First-principles data

| Crystal | Symmetry | Case | Theory | Remark | Result |
|---|---|---|---|---|---|
| tetragonal Au₃Cu | P4/mmm | Zn dopant on an Au site (site 1 of 2), under +1.5% of biaxial strain in the (001) plane, 1 in 24 | WC | - | DOS within ~0.4 eV of E_F 0.299 states/eV per atom |
| monoclinic Sn₂MoWO₁₀ | Pm | - | PET-OMAD-S (machine-learned potential) | doubtful: the cell and its end members may not have kept one structure | mixing enthalpy with respect to Pmc21 SnWO₅ and Pmc21 SnMoO₅ 0.840 meV/atom |
| cubic titanium hydride | - | - | DFT-r2SCAN | - | DOS within ~0.4 eV of E_F 0.452 states/eV per atom |
| triclinic IrPtRh₄Co₆ | P1 | - | r2SCAN+rVV10 | - | total magnetic moment per atom 1.41 μB/atom |